{"formula": "Ta2NbIr", "sg": "P42/mmc", "case": "neutral vacant Nb site, supercell of 32 atoms", "xc": "HSE06 hybrid DFT", "density of states within about 0.4 eV of the Fermi energy [states/eV per atom]": 0.462}
{"formula": "Cu5SnAs", "sg": "P4/mmm", "xc": "DFT-LDA", "density of states within about 0.4 eV of the Fermi energy [states/eV per atom]": 0.271}
{"formula": "Rh3Sn", "sg": "Pm-3m", "case": "In substitutional on Sn, 1-in-8 replacement", "xc": "r2SCAN+SOC", "density of states within about 0.4 eV of the Fermi energy [states/eV per atom]": 0.986}
{"formula": "Nb6PtAl", "sg": "Pm-3", "case": "Sn substituting for Al, 1 in 4", "xc": "HSE03", "density of states within about 0.4 eV of the Fermi energy [states/eV per atom]": 0.995}
{"formula": "Mn4CoPd2Ni", "sg": "I4/mmm", "xc": "WC", "density of states within about 0.4 eV of the Fermi energy [states/eV per atom]": 0.583, "spin polarization P close to the Fermi level [%]": -3.71, "maximum atom-resolved spin moment [μB]": 3.578}
{"formula": "Nb3Ir", "sg": "Pm-3n", "case": "Sb substituting for Ir, 12.5% Sb", "xc": "HSE06 hybrid DFT", "density of states within about 0.4 eV of the Fermi energy [states/eV per atom]": 0.550}
{"formula": "La5Ga2Sn", "sg": "I4/mcm", "case": "neutral vacant La site (6-fold site), supercell of 32 atoms", "xc": "GGA-PBEsol", "density of states within about 0.4 eV of the Fermi energy [states/eV per atom]": 1.087}
{"formula": "Sc8GeAs5", "sg": "I-4", "case": "neutral vacant Sc site (site 2 of 2), supercell of 28 atoms", "xc": "GGA-PBEsol", "density of states within about 0.4 eV of the Fermi energy [states/eV per atom]": 0.739}
{"formula": "ZrCuAl", "sg": "P-6m2", "xc": "GGA-PBEsol", "density of states within about 0.4 eV of the Fermi energy [states/eV per atom]": 0.631}
{"formula": "Pd3S8", "sg": "R-3", "xc": "AM05", "density of states within about 0.4 eV of the Fermi energy [states/eV per atom]": 0.479}
{"formula": "Ir2Rh9Pt", "sg": "P4/mmm", "case": "neutral H interstitial, 48-atom cell", "xc": "GGA-PBEsol", "remark": "doubtful: the result may have an error that comes from the set-up or the analysis", "density of states within about 0.4 eV of the Fermi energy [states/eV per atom]": 1.269}
{"formula": "Ba2YFe3O8", "sg": "P4/mmm", "case": "F substitutional on O (site 3 of 3), x_F = 6.25%", "xc": "HISS", "remark": "not the ground state", "density of states within about 0.4 eV of the Fermi energy [states/eV per atom]": 0.048, "spin polarization P close to the Fermi level [%]": -96.66, "total spin moment per cell [μB]": 29, "maximum atom-resolved spin moment [μB]": 4.197}